Simulation summary

[r²SCAN] In2ScAlN4 (Cm), ε_[100] = -1%, uniaxial: lattice parameter along the a axis = 12.34 Å, cell parameter along the b axis = 3.421 Å, c-axis length = 5.924 Å, D_calc = 5.351 g/cm³, ⟨d_NN⟩ = 2.008 Å, minimum distance from Sc to its nearest neighbors = 2.049 Å
[PBE+D3(BJ)] WMo3S4Se4 (Pm), -2% biaxial strain in the (001) plane: lattice parameter along the a axis = 5.446 Å, cell parameter along the b axis = 3.148 Å, c-axis length = 12.60 Å, D_calc = 7.040 g/cm³, ⟨d_NN⟩ = 2.430 Å, minimum distance from Se to its nearest neighbors = 2.511 Å